Relaxed structures from a DFT study of interstitial Cu at the Al core of the 30° Shockley partial in AlAs (F-43m)

They can include metastable forms and reference structures, such as a clean host or a free molecule. Learned potentials proposed many of the starting structures, and made any amorphous part.

The defect in the dipole's cell (Al288As288Cu, charge +3), relaxed in r2SCAN:
577
Lattice="21.4726 -19.6914 0.9582 20.3661 19.6914 -0.876 0 0 16.0645" pbc="T T T"
As 12.515 9.406 -0.374
Al 14.853 10.21 -0.256
Al 28.766 10.243 -0.31
As 17.216 6.14 -0.204
As 24.184 6.137 -0.168
Al 19.538 6.952 -0.17
Al 26.488 6.961 -0.226
As 19.513 9.409 -0.189
As 26.463 9.411 -0.231
Al 21.832 10.225 -0.182
As 14.882 12.683 -0.238
As 21.834 12.683 -0.152
Al 17.219 13.499 -0.162
Al 24.148 13.501 -0.18
As 21.944 2.857 -0.084
Al 17.284 3.685 -0.135
Al 24.244 3.685 -0.111
As 17.278 15.967 -0.078
As 24.17 15.958 -0.107
Al 19.618 16.805 -0.052
Al 15.238 0.415 0.042
Al 22.074 0.405 0.045
As 12.994 -0.461 0.127
Al 26.895 -2.865 0.218
As 31.641 -3.694 0.326
Al 13.016 -2.922 0.28
As 29.335 -6.968 0.389
Al 10.744 -6.302 0.463
Al 31.686 -6.228 0.506
As 10.778 -3.893 0.469
As 8.402 -7.011 0.594
Al 6.102 -2.899 0.707
Al 34.151 -3.006 0.76
As 6.146 -0.428 0.846
Al 3.909 0.444 0.95
Cu 32.191 -1.534 1.126
As 34.335 -0.398 1.12
As 41.264 -0.421 1.059
Al 38.977 0.428 1.114
As 4.235 2.885 1.201
Al 6.597 3.68 1.27
Al 34.64 3.825 1.434
As 6.652 6.141 1.374
As 34.608 6.248 1.496
Al 32.288 0.858 1.607
Al 8.999 6.917 1.557
Al 11.35 10.219 1.62
As 11.44 2.816 1.665
As 32.282 3.193 1.654
As 13.707 6.132 1.711
Al 29.948 7.023 1.668
As 29.941 9.46 1.683
As 9.595 -0.613 1.753
Al 13.763 3.673 1.786
Al 27.689 3.713 1.826
As 20.705 6.135 1.846
As 27.66 6.16 1.781
Al 16.038 6.946 1.792
Al 23.017 6.954 1.837
As 16.023 9.409 1.765
As 22.991 9.408 1.823
Al 18.352 10.222 1.818
Al 25.302 10.225 1.784
As 18.367 12.686 1.848
As 25.298 12.678 1.812
As 18.457 2.861 1.896
As 25.412 2.863 1.906
Al 20.769 3.68 1.91
Al 20.692 13.506 1.867
As 20.742 15.968 1.948
Al 23.064 16.803 1.929
As 30.207 -0.366 2.027
Al 25.569 0.416 2.032
As 16.308 -0.414 2.104
As 23.273 -0.419 2.058
Al 11.786 0.402 2.054
Al 18.608 0.41 2.06
As 18.764 -16.807 2.194
Al 21.09 -15.978 2.16
As 21.147 -13.521 2.241
As 21.085 -3.687 2.185
Al 16.439 -2.869 2.211
Al 23.396 -2.873 2.193
Al 16.56 -12.656 2.295
Al 23.474 -12.705 2.252
As 16.542 -10.212 2.327
As 23.494 -10.243 2.283
Al 18.858 -9.406 2.282
Al 25.822 -9.437 2.329
As 18.829 -6.953 2.268
As 25.815 -6.969 2.302
Al 14.183 -6.159 2.349
Al 21.145 -6.143 2.253
As 14.141 -3.703 2.308
As 28.079 -3.687 2.279
Al 28.142 -6.168 2.379
Al 9.564 -3.013 2.394
Al 30.403 -2.949 2.369
As 30.493 -10.292 2.474
Al 11.896 -9.437 2.462
As 11.881 -6.995 2.495
As 32.854 -6.981 2.549
Al 7.239 -6.201 2.611
Al 35.201 -6.201 2.727
As 7.253 -3.753 2.665
Al 7.498 0.413 2.733
As 35.254 -3.721 2.82
Al 37.61 -2.893 2.895
As 2.837 -0.424 2.967
Al 0.552 0.423 3.021
As 37.754 -0.421 3.088
Al 35.503 0.491 3.21
As 7.818 2.821 3.264
As 35.676 2.927 3.438
Al 33.447 7.018 3.536
Al 10.189 3.582 3.607
As 10.181 6.067 3.594
Al 31.07 3.843 3.715
As 31.115 6.26 3.675
Al 12.512 6.92 3.7
As 12.517 9.4 3.651
Al 28.774 10.258 3.701
As 14.944 2.854 3.834
As 28.848 2.887 3.846
As 17.211 6.131 3.814
As 24.186 6.141 3.845
Al 19.535 6.948 3.848
Al 26.488 6.973 3.792
As 19.515 9.408 3.828
As 26.469 9.423 3.783
Al 14.851 10.215 3.764
Al 21.835 10.227 3.835
As 14.875 12.688 3.791
Al 24.164 13.511 3.836
As 21.944 2.859 3.927
Al 17.274 3.673 3.886
Al 24.24 3.69 3.906
As 21.847 12.688 3.864
Al 17.211 13.502 3.857
As 17.262 15.969 3.943
As 24.217 15.974 3.908
Al 22.091 0.407 4.046
Al 19.599 16.802 3.965
As 19.798 -0.419 4.06
As 26.738 -0.425 4.068
Al 15.084 0.407 4.079
Al 29.002 0.456 4.085
As 22.223 -16.81 4.162
Al 17.645 -15.961 4.221
Al 24.558 -15.984 4.175
As 17.609 -3.693 4.215
As 24.578 -3.695 4.223
Al 19.913 -2.872 4.184
As 12.748 -0.428 4.191
As 17.677 -13.507 4.294
As 24.626 -13.525 4.264
Al 20 -12.691 4.258
Al 26.961 -12.719 4.33
As 20.007 -10.234 4.289
Al 15.382 -9.416 4.349
Al 22.329 -9.423 4.288
As 15.356 -6.968 4.341
As 22.311 -6.963 4.269
Al 24.633 -6.158 4.299
Al 17.666 -6.147 4.278
Al 12.958 -2.881 4.3
Al 26.892 -2.881 4.275
As 26.991 -10.252 4.35
As 13.071 -10.242 4.438
As 29.333 -6.968 4.411
As 31.683 -3.642 4.42
Al 29.325 -9.453 4.459
Al 10.689 -6.14 4.487
Al 31.662 -6.145 4.519
As 10.645 -3.653 4.499
As 8.394 -6.986 4.607
Al 6.175 -2.898 4.718
Al 34.045 -2.898 4.809
As 6.432 -0.433 4.813
Al 4.093 0.412 4.937
As 34.286 -0.423 5.148
As 41.193 -0.423 5.072
Al 38.908 0.428 5.135
As 4.266 2.868 5.208
Al 6.616 3.67 5.269
As 6.662 6.135 5.378
Al 34.599 3.802 5.489
As 34.592 6.23 5.534
Al 9.004 6.92 5.567
Al 11.346 10.238 5.633
Al 32.245 0.686 5.693
As 11.397 2.785 5.706
As 32.27 3.061 5.692
As 13.697 6.113 5.734
Al 29.937 7.038 5.698
As 29.936 9.471 5.695
Al 13.741 3.647 5.813
As 27.652 6.163 5.794
Al 16.03 6.936 5.808
As 16.021 9.401 5.78
As 22.99 9.405 5.839
Al 18.349 10.22 5.832
Al 25.302 10.22 5.802
As 25.293 12.672 5.833
As 18.463 2.86 5.909
As 25.397 2.861 5.92
Al 20.774 3.679 5.926
Al 27.673 3.716 5.861
As 20.707 6.133 5.861
Al 23.019 6.951 5.854
As 18.368 12.684 5.86
Al 20.693 13.507 5.878
Al 23.067 16.809 5.929
Al 18.623 0.408 6.043
As 20.746 15.969 5.952
As 16.328 -0.421 6.057
As 23.24 -0.426 6.072
As 30.182 -0.428 6.099
Al 25.527 0.411 6.055
As 18.748 -16.81 6.216
Al 21.077 -15.978 6.179
As 21.076 -3.693 6.207
Al 16.439 -2.875 6.21
Al 23.386 -2.88 6.213
As 21.14 -13.521 6.259
Al 16.546 -12.668 6.321
Al 23.466 -12.701 6.27
As 23.49 -10.242 6.299
Al 18.852 -9.413 6.303
Al 25.818 -9.437 6.348
As 18.823 -6.959 6.29
As 25.812 -6.971 6.321
Al 14.187 -6.164 6.349
Al 21.139 -6.149 6.273
As 14.142 -3.711 6.284
As 28.105 -3.691 6.308
Al 11.659 0.387 6.273
As 16.534 -10.221 6.351
Al 11.894 -9.441 6.447
As 11.883 -7.001 6.44
Al 28.138 -6.165 6.399
Al 30.436 -2.895 6.384
As 30.495 -10.29 6.488
As 32.839 -6.967 6.55
Al 7.234 -6.213 6.64
Al 9.537 -3.01 6.632
Al 35.177 -6.169 6.743
As 7.231 -3.769 6.719
As 35.218 -3.689 6.828
Al 37.581 -2.886 6.913
As 2.859 -0.415 6.908
Al 0.563 0.422 6.983
Al 7.368 0.438 6.954
As 37.73 -0.42 7.125
As 9.54 -0.605 7.255
Al 35.452 0.458 7.258
As 7.781 2.856 7.301
As 35.664 2.903 7.468
Al 10.167 3.601 7.637
As 10.174 6.081 7.612
Al 33.426 7.034 7.564
Al 31.072 3.82 7.732
As 31.105 6.249 7.682
Al 12.508 6.929 7.714
As 12.515 9.407 7.662
Al 28.765 10.245 7.722
As 14.968 2.855 7.847
As 17.218 6.138 7.829
Al 26.486 6.961 7.816
As 19.514 9.408 7.843
As 26.463 9.41 7.801
Al 14.849 10.221 7.773
As 14.875 12.693 7.791
As 21.941 2.855 7.948
As 28.832 2.894 7.859
Al 17.286 3.683 7.898
Al 24.241 3.682 7.932
As 24.183 6.134 7.864
Al 19.54 6.95 7.863
Al 21.833 10.224 7.851
As 21.835 12.682 7.88
Al 17.212 13.505 7.867
Al 24.149 13.5 7.852
As 17.271 15.97 7.945
As 24.171 15.958 7.924
Al 28.937 0.454 8.045
Al 19.61 16.806 7.974
As 19.764 -0.416 8.083
As 26.68 -0.427 8.071
Al 15.241 0.414 8.074
Al 22.069 0.402 8.071
As 22.228 -16.812 8.168
Al 17.621 -15.971 8.243
Al 24.564 -15.987 8.178
As 17.59 -3.688 8.233
As 24.571 -3.701 8.237
Al 19.898 -2.871 8.201
As 12.995 -0.461 8.159
As 17.672 -13.516 8.314
As 24.629 -13.528 8.27
Al 19.993 -12.697 8.277
Al 26.966 -12.729 8.34
As 20.004 -10.241 8.306
Al 22.325 -9.428 8.306
As 22.307 -6.969 8.286
Al 24.626 -6.161 8.314
Al 17.653 -6.143 8.296
Al 13.016 -2.922 8.312
Al 26.884 -2.879 8.281
As 26.993 -10.26 8.364
Al 15.368 -9.411 8.368
As 15.34 -6.959 8.36
As 29.336 -6.97 8.426
As 31.692 -3.63 8.434
As 13.049 -10.214 8.458
Al 29.326 -9.452 8.473
Al 10.744 -6.302 8.496
Al 31.663 -6.124 8.525
As 10.779 -3.894 8.501
As 8.401 -7.009 8.624
Al 6.103 -2.9 8.738
Al 34.044 -2.83 8.837
As 6.146 -0.428 8.875
Al 3.909 0.444 8.978
As 41.257 -0.42 9.072
Al 38.962 0.419 9.127
As 34.176 -0.37 9.195
As 4.236 2.885 9.232
Al 6.598 3.68 9.302
As 6.653 6.141 9.405
Al 34.543 3.776 9.506
As 34.588 6.214 9.541
Al 9 6.92 9.589
Al 11.345 10.242 9.647
As 11.441 2.816 9.697
As 32.236 3.034 9.681
As 13.708 6.132 9.743
Al 29.941 7.033 9.709
As 29.937 9.469 9.714
As 9.595 -0.613 9.786
Al 13.764 3.672 9.819
As 27.657 6.155 9.816
Al 16.039 6.947 9.821
As 16.024 9.409 9.791
Al 18.351 10.224 9.848
Al 25.303 10.225 9.818
As 25.298 12.679 9.845
As 18.459 2.86 9.93
As 25.411 2.861 9.945
Al 20.772 3.678 9.946
Al 27.699 3.703 9.893
As 20.706 6.133 9.879
Al 23.019 6.952 9.873
As 22.991 9.407 9.856
As 18.367 12.687 9.875
Al 20.691 13.508 9.896
As 30.075 -0.438 10.009
As 20.741 15.969 9.973
Al 23.063 16.804 9.957
As 16.311 -0.415 10.137
As 23.243 -0.425 10.091
Al 11.787 0.402 10.087
Al 18.613 0.409 10.094
Al 25.532 0.408 10.077
As 18.757 -16.815 10.224
Al 21.08 -15.983 10.19
As 21.073 -3.694 10.217
Al 16.44 -2.87 10.244
Al 23.382 -2.88 10.224
As 21.143 -13.526 10.273
Al 16.534 -12.674 10.335
Al 23.469 -12.71 10.284
As 23.489 -10.25 10.315
Al 18.849 -9.416 10.316
As 18.822 -6.962 10.301
As 25.805 -6.98 10.335
Al 21.137 -6.15 10.286
As 14.141 -3.702 10.34
As 28.086 -3.704 10.316
Al 32.2 0.681 10.323
As 16.533 -10.226 10.361
Al 25.816 -9.443 10.361
Al 14.183 -6.158 10.382
Al 28.128 -6.168 10.406
Al 9.564 -3.013 10.427
Al 30.398 -2.853 10.352
As 30.495 -10.29 10.505
Al 11.893 -9.435 10.498
As 11.881 -6.993 10.528
As 32.841 -6.964 10.557
Al 7.239 -6.201 10.643
Al 35.183 -6.174 10.745
As 7.253 -3.752 10.697
As 35.242 -3.703 10.817
Al 7.496 0.413 10.764
Al 37.6 -2.887 10.918
As 2.837 -0.423 10.992
Al 0.55 0.422 11.039
As 37.806 -0.429 11.113
Al 35.519 0.393 11.184
As 7.818 2.821 11.296
As 35.667 2.865 11.46
Al 10.188 3.582 11.639
As 10.181 6.067 11.625
Al 33.433 7.018 11.569
Al 31.134 3.845 11.722
As 31.105 6.269 11.702
Al 12.511 6.923 11.729
As 12.516 9.403 11.674
Al 28.773 10.262 11.735
As 17.212 6.132 11.845
Al 26.492 6.972 11.826
As 26.469 9.424 11.817
Al 14.851 10.214 11.787
As 14.877 12.684 11.799
As 14.945 2.854 11.866
As 28.889 2.867 11.878
Al 17.275 3.673 11.918
Al 24.246 3.686 11.944
As 24.189 6.14 11.88
Al 19.536 6.949 11.88
As 19.514 9.409 11.859
Al 21.835 10.228 11.866
As 21.845 12.69 11.895
Al 17.211 13.5 11.884
Al 24.163 13.512 11.868
As 24.215 15.976 11.939
Al 28.98 0.397 12.042
As 21.947 2.859 11.965
As 17.269 15.964 11.961
Al 19.603 16.801 11.992
As 19.799 -0.419 12.099
As 26.692 -0.424 12.108
Al 15.087 0.407 12.112
Al 22.092 0.406 12.09
As 22.223 -16.811 12.189
Al 17.609 -15.98 12.245
Al 24.557 -15.984 12.205
As 17.609 -3.694 12.248
Al 19.912 -2.873 12.218
As 12.749 -0.427 12.223
As 17.672 -13.521 12.324
As 24.627 -13.525 12.294
Al 19.992 -12.699 12.288
As 20.002 -10.241 12.321
Al 22.324 -9.428 12.319
As 22.305 -6.969 12.302
Al 24.626 -6.162 12.327
Al 17.665 -6.147 12.311
As 24.562 -3.703 12.251
Al 12.958 -2.88 12.333
Al 26.871 -2.876 12.279
Al 26.961 -12.717 12.362
As 26.994 -10.25 12.381
Al 15.38 -9.416 12.381
As 15.356 -6.968 12.373
As 29.341 -6.963 12.434
As 31.7 -3.606 12.41
As 13.072 -10.24 12.472
Al 29.328 -9.446 12.487
Al 10.688 -6.138 12.519
Al 31.663 -6.106 12.521
As 10.645 -3.651 12.532
As 8.393 -6.983 12.64
Al 6.173 -2.898 12.751
Al 34.075 -2.866 12.812
As 6.428 -0.433 12.844
Al 32.282 0.682 12.926
Al 4.088 0.412 12.968
As 41.222 -0.426 13.104
Al 38.943 0.422 13.149
As 34.414 -0.451 13.219
As 4.264 2.868 13.24
Al 6.614 3.67 13.301
As 6.662 6.135 13.409
Al 34.579 3.783 13.486
As 34.602 6.22 13.553
Al 9.004 6.919 13.598
As 11.396 2.786 13.738
As 32.294 3.007 13.696
Al 29.94 7.043 13.716
As 29.936 9.477 13.73
Al 11.347 10.235 13.657
Al 13.74 3.647 13.844
As 13.696 6.113 13.763
As 27.659 6.159 13.826
Al 16.03 6.937 13.838
As 16.02 9.402 13.808
Al 25.302 10.222 13.834
As 18.463 2.861 13.943
Al 27.702 3.707 13.857
As 20.707 6.135 13.894
Al 23.019 6.952 13.885
As 22.99 9.407 13.871
Al 18.349 10.22 13.864
As 18.367 12.684 13.891
As 25.292 12.673 13.866
Al 20.693 13.508 13.91
As 30.3 -0.363 14.046
As 25.416 2.864 13.957
Al 20.774 3.68 13.959
As 20.744 15.97 13.985
Al 23.067 16.809 13.962
As 16.329 -0.42 14.091
As 23.25 -0.422 14.122
Al 18.624 0.41 14.08
Al 25.54 0.412 14.095
As 18.753 -16.811 14.234
Al 21.077 -15.978 14.205
As 21.077 -3.691 14.241
Al 16.44 -2.874 14.244
Al 23.387 -2.876 14.242
As 21.143 -13.521 14.288
Al 16.546 -12.669 14.345
Al 23.468 -12.7 14.3
As 23.492 -10.24 14.33
Al 18.853 -9.412 14.334
As 18.825 -6.958 14.323
Al 21.14 -6.147 14.305
As 14.143 -3.709 14.317
As 28.096 -3.685 14.313
Al 30.395 -2.812 14.3
Al 11.658 0.388 14.305
As 16.538 -10.221 14.382
Al 25.82 -9.434 14.377
As 25.818 -6.968 14.35
Al 14.188 -6.162 14.38
Al 28.144 -6.155 14.411
As 30.496 -10.29 14.517
Al 11.895 -9.437 14.475
As 11.884 -6.997 14.473
As 32.844 -6.964 14.559
Al 7.234 -6.213 14.674
Al 9.536 -3.009 14.664
Al 35.196 -6.206 14.764
As 7.23 -3.769 14.752
As 35.267 -3.732 14.803
Al 37.62 -2.89 14.939
As 2.861 -0.415 14.946
Al 0.567 0.423 15.023
Al 7.365 0.437 14.987
As 37.814 -0.43 15.167
Al 35.559 0.452 15.169
As 9.539 -0.605 15.287
As 7.779 2.856 15.333
As 35.689 2.896 15.47
As 10.173 6.08 15.644
Al 33.44 7.04 15.568
Al 10.165 3.6 15.669
Al 31.102 3.829 15.655
As 31.119 6.255 15.704
Al 12.508 6.926 15.745
As 14.966 2.856 15.879
As 28.865 2.91 15.885
Al 29.033 0.474 15.967
As 19.768 -0.413 16.121
As 26.762 -0.409 16.11
As 22.227 -16.81 16.199
Al 24.564 -15.986 16.21
Al 19.902 -2.867 16.235
Al 17.641 -15.968 16.263
As 17.682 -13.512 16.339
As 24.629 -13.526 16.302
Al 20.001 -12.693 16.305
As 20.011 -10.236 16.337
Al 22.331 -9.422 16.336
As 22.316 -6.962 16.318
Al 24.637 -6.153 16.342
Al 17.656 -6.14 16.328
As 17.593 -3.685 16.266
As 24.584 -3.69 16.268
Al 26.967 -12.729 16.372
As 26.993 -10.257 16.395
Al 15.373 -9.406 16.395
As 15.343 -6.955 16.392
As 13.054 -10.208 16.485
Al 29.327 -9.459 16.504
